Task: estimate the HSE06-D3(BJ)//r²SCAN+rVV10 result for the reaction O-H* + O-AlMe2* → (O)2AlMe* + CH4 (later ligand exchange; following O-H* + AlMe3 → O-AlMe2* + CH4; the grafted Al is bonded to one O and one OH of the surface) on amorphous SiO2 with 4.1 OH per nm² (1.45 nm² cell) (remark: r2SCAN+rVV10 missed its lab check on barriers; a higher saddle may lie on the way; one patch of a glass that a learned potential made).
Answer: E<sub>act</sub> 0.61 eV and reverse activation energy from the adsorbed products 1.58 eV